Ag6Al (R-3) by r2SCAN -> formation energy per atom -0.02 eV atom⁻¹
CoPd$_2$ (C2/m) by HSE06 (remark: doubtful: it includes the strain energy of another functional's geometry) -> formation energy per atom -0.25 eV atom⁻¹